Calculated properties

crystal; symmetry; system; functional; remark; result
the reaction Ti(N(CH3)2)3(Cp)* → Ti(N(CH3)2)2(Cp)* + N(CH3)2* on N/Ti-terminated TiN(100); -; -; rev-vdW-DF2; this method puts whole depositions too far uphill; reaction energy for separately adsorbed reactants and products -1.60 eV
θ-CuAl2; I4/mcm; Ir on Cu's site; PBEsol; not checked against measurements; "relaxation volume ΔV_rel 4.0 Å³; rate of change of formation energy with (001) in-plane biaxial tensile strain -33 meV/%; strain derivative of the defect formation energy under uniaxial tension along [100] -11 meV/%"
gas-phase reaction AlH2(MeCp) → AlH + MeCpH; -; MeCpH: 1-methylcyclopentadiene; rev-vdW-DF2//PBE0-D3(BJ); not checked against measurements; reaction enthalpy at 298 K 193.0 kJ mol⁻¹
amorphous In-Ga-Zn-O (In:Ga:Zn = 3:1:2); -; "Ga atom (neighbours O at 1.82, 1.85 and 1.88 Å; H at 1.59 Å; nearest metal Ga at 2.93 Å; 1.59 Å from the defect) at an O vacancy holding one H (charge +1; as H on metal; the missing O was bonded to 1 In, 1 Ga and 2 Zn; nearest metals Ga at 1.7 Å, In at 2.2 Å, Zn at 2.9 Å, Zn at 3.0 Å and Zn at 3.0 Å)"; HSE06 on r2SCAN geometries; "such values missed their lab check; a learned potential made the glass; includes a lasting rearrangement of the glass"; "⁷¹Ga quadrupolar coupling constant C_Q 14.3 MHz; EFG tensor asymmetry 0.35"
vacuum-separated HfO2 (011) slab containing 8 cation planes and constructed from the non-centrosymmetric orthorhombic structure (space group Pca2_1); -; polar c direction, ε∥ = +3% (biaxial), each 39 Å² cell carrying 1 extra OH⁻ on its positive surface and 1 extra H⁺ on its negative surface; r2SCAN+rVV10; "not checked against measurements; sensitive to the arrangement of H; the k-mesh can miss a band edge"; "electron affinity from the bulk CBM at the positive polar surface 2.68 eV; electron affinity (EA) based on the bulk conduction band edge, on the face with negative polarisation charge 0.87 eV"
wurtzite aluminum nitride; -; Ti replacing Al, zero charge, 1 unpaired e⁻, directional avg.; HSE06 (partly with r2SCAN force constants) + T-matrix and Boltzmann transport; "the same calculation in r2SCAN missed its lab check; leaves out scattering by the defect's spin or reorientation"; "critical defect concentration for a 10% drop in κL at 300 K 6.5e+18 cm^-3; critical defect concentration for a 50% drop in κL at 300 K 1.2e+20 cm^-3"
SnO2 (P42/mnm) with Cl on 2.08% of the O sites (1.1×10²¹ cm⁻³); -; periodic array of neutral dopants, at the undoped r2SCAN lattice, site symmetry mm2, no spin-orbit coupling; r2SCAN; "not checked against measurements; another form is close in energy, and other methods may prefer it"; "EF − EC (rigid-band approximation, undoped host at the same electron concentration) 1.293 eV; rigid-band DOS at EF of the host at the same n-type carrier concentration 1.8e+21 per eV per cm³"
gaseous GaBr3(NHMe2)⁻; -; doublet, anion of: tribromo(dimethylamine)gallium; ωB97X-D3(BJ); -; energy of zero-point vibrations 2.678 eV
amorphous In-Ga-Zn-O (In:Ga:Zn = 10:1:1); -; Zn atom (bonded to 5 O at 1.94 to 2.32 Å), melt-quench model no. 1, without defects; r2SCAN with semicore states; "such values missed their lab check; a learned potential made the glass"; ⁶⁷Zn C_Q -17.5 MHz
amorphous In-Ga-Zn-O (In:Ga:Zn = 2:1:1); -; "In atom (bonded to 5 O; 3.79 Å from the defect) at interstitial H (charge -1; as a hydroxyl; nearest metals Ga at 2.4 Å, In at 2.7 Å, In at 2.7 Å, In at 2.8 Å and In at 2.8 Å)"; HSE06 on r2SCAN geometries; "such values missed their lab check, which had only other elements; a learned potential made the glass; metals trap two of the electrons, and in HSE06 such forms are almost never as stable as charge +1"; nuclear quadrupole interaction constant C_Q(¹¹⁵In) 261 MHz
trigonal iridium ditelluride; -; DFT-r2SCAN optimised crystal structure; PBEsol + Boltzmann transport with a constant mean free path; "the same calculation in r2SCAN missed its lab check; without dispersion, so weakly bound layers or chains may lie too far apart; the mean Hall coefficient's sign depends on the scattering that is assumed"; "low-field Hall coefficient R0 for H ∥ a at T = 295 K 1.93 ×10⁻¹⁰ m³/C; ordinary part of the weak-field Hall coefficient at 295 K for H//c (RH < 0 if electron-like) 3.62 ×10⁻¹⁰ m³/C; directionally averaged low-field Hall coefficient R0 at T = 295 K 2.49 ×10⁻¹⁰ m³/C"
tetragonal (P42/nmc) ZrO2; -; clamped to the polar phase's (111) plane at 0% biaxial strain, in its own lowest orientation; PBEsol; the same calculation in r2SCAN+rVV10 missed its lab check; total energy difference with respect to the Pca2_1 ferroelectric film 27.1 meV per formula unit
amorphous In-Ga-Zn-O (In:Ga:Zn = 4:2:3); -; "Zn atom (bonded to 5 O; 3.08 Å from the defect) at an O vacancy holding one H (charge +1; as H on metal; the missing O was bonded to 3 In and 1 Zn; nearest metals In at 2.1 Å, In at 2.3 Å, Zn at 2.4 Å, In at 2.7 Å and Zn at 3.1 Å)"; r2SCAN; "such values missed their lab check; a learned potential made the glass; the sign means little, as η is near 1"; "⁶⁷Zn C_Q -11.9 MHz; EFG tensor asymmetry 0.94"
a-InGaZnO4 at a low density of 4.75 g/cm³; -; "In atom (neighbours O at 2.05, 2.06, 2.07, 2.12 and 2.56 Å; nearest metal Ga at 3.07 Å; 2.69 Å from the defect) at interstitial H (charge 0; as H on metal; nearest metals Zn at 1.8 Å, Zn at 1.8 Å, In at 2.7 Å, Ga at 2.9 Å and In at 3.1 Å)"; r2SCAN; "a learned potential made the glass; the structure isn't a minimum in HSE06; this method's Ga and In couplings were 30 to 70% too small in two measured radicals; the isotropic part lacks core polarization; this form is never the stable one in HSE06"; "Fermi contact term for ¹¹⁵In -45.8 MHz; principal hyperfine parameter Aii of ¹¹⁵In (smallest in magnitude) -44.6 MHz; ¹¹⁵In hyperfine interaction along the principal axis of second-strongest coupling -45.1 MHz; ¹¹⁵In hyperfine coupling tensor principal component (largest in magnitude) -47.9 MHz"
the reaction CH3C(C)C(CH3)O* → CH3C(C)C(CH2)O* + H* on Ru(0001); -; -; optB88-vdW//rev-vdW-DF2; not checked against measurements; reaction energy for separately adsorbed reactants and products -0.11 eV
MoOBr2 adsorbed on Mo(321); -; -; RPBE//rev-vdW-DF2; "the same calculation in rev-vdW-DF2 missed its lab check on binding energies; a pose with a barely broken bond is lower; some starts fell apart, so it may be short-lived"; "harmonic Gibbs free energy of adsorption at 10 Pa and 200 °C -3.04 eV; harmonic Gibbs free energy of adsorption at 10 Pa and 300 °C -2.73 eV; harmonic Gibbs free energy of adsorption at 10 Pa and 400 °C -2.44 eV"
glassy phosphosilicate network of composition Si32P4O74 with 0.125 P atoms per Si; -; one Kr atom, one amorphous cell, at its Si9P1O10 ring bottleneck, nearest atom 2.29 Å from the center in the gas-free matrix, minimum penetrant–matrix distance Kr–O 2.78 Å; transition-state theory on r2SCAN+rVV10; "not checked against measurements; the glass is a bond-switching model; uncertain by an order of magnitude or more; a real film may be far more permeable"; "base-10 logarithm of the gas permeability of that cell in mol/(m·s·Pa) at 25 °C in the dilute limit -40.3; base-10 logarithm of the gas permeability of that cell in mol/(m·s·Pa) at 200 °C in the dilute limit -30.7; base-10 logarithm of the gas permeability of that cell in mol/(m·s·Pa) at 400 °C in the dilute limit -25.8; base-10 logarithm of the gas permeability of that cell in mol/(m·s·Pa) at 900 °C in the dilute limit -20.9"
gas-phase dissociative ionization e⁻ + GeCl2(NEtMe) → GeCl(NEtMe) + Cl⁺ + 2 e⁻; -; -; ωB97M-V//ωB97X-D3(BJ); not checked against measurements; 0 K thermochemical threshold energy 14.93 eV
amorphous In-Zn oxide (In:Zn = 1:5); -; "In atom (neighbours O at 2.08, 2.09, 2.09 and 2.11 Å; nearest metal Zn at 2.99 Å; 2.49 Å from the defect) at an O vacancy (charge +1; the missing O was bonded to 1 In and 4 Zn; nearest metals Zn at 2.0 Å, Zn at 2.0 Å, Zn at 2.0 Å, In at 2.5 Å and Zn at 2.7 Å)"; r2SCAN; "not checked against measurements; a learned potential made the glass; it may ionize in a larger cell; this method's Ga and In couplings were 30 to 70% too small in two measured radicals; the isotropic part lacks core polarization; this form is never the stable one in HSE06"; "Fermi contact term for ¹¹⁵In 121 MHz; principal hyperfine parameter Aii of ¹¹⁵In (smallest in magnitude) 116 MHz; ¹¹⁵In hyperfine interaction along the principal axis of second-strongest coupling 116 MHz; ¹¹⁵In hyperfine coupling tensor principal component (largest in magnitude) 133 MHz"
reactant complex of the gas-phase ligand exchange AlH(CH3)2 + SiH3N(CH3)2 → AlH(N(CH3)2)(CH3) + SiH3CH3; -; calculated as a singlet; PBE0-D3(BJ)//ωB97X-D3(BJ); not checked against measurements; enthalpy at 298 K with respect to the infinitely separated reactants -99.5 kJ mol⁻¹
amorphous Ga2O3; -; "O atom (neighbours Ga at 1.88 Å (which has 5 O), Ga at 1.91 Å (4 O), Ga at 1.94 Å (5 O); 2.38 Å from the defect) at interstitial H (charge 0; as unbonded H; nearest metals Ga at 2.6 Å, Ga at 2.9 Å, Ga at 2.9 Å, Ga at 2.9 Å and Ga at 3.0 Å)"; HSE06 on r2SCAN geometries; "a learned potential made the glass; the structure isn't a minimum in HSE06; this form is never the stable one in HSE06"; "¹⁷O a_iso -21.6 MHz; smallest-magnitude principal component of the oxygen-17 hyperfine interaction -13.2 MHz; principal ¹⁷O HFCC (middle in magnitude) -13.3 MHz; principal ¹⁷O hyperfine coupling constant of largest magnitude -38.3 MHz"
excess La atom dissolved in OSG (SiCOH) with 1 methyl : 3 Si; -; defect charge +1, ensemble average over cells; r2SCAN+rVV10 on r2SCAN geometries; "not checked against measurements; the glass is a bond-switching model; a lower path may be missing"; effective migration barrier over 10 Å, measured from the lowest site 2.97 eV
IrO2; P42/mnm; Cu on Ir's site, rich limits set by the pure elements or spontaneous vacancies, ignoring other compounds; optB86b-vdW on r2SCAN geometries; "not checked against measurements; a structure wasn't relaxed in its final electronic state"; "Cu impurity formation energy in the Ir-rich limit, referenced to bulk Cu 0.88 eV; Cu impurity formation energy in the O-rich limit, referenced to bulk Cu -1.96 eV"
gas-phase reaction [ZnH(NH2)]2 → 2 ZnH(NH2); -; -; PBE0-D3(BJ); not checked against measurements; "dissociation enthalpy ΔH at 298 K 134.1 kJ mol⁻¹; entropy change of the reaction at 298 K and 1 bar 171 J/(mol K)"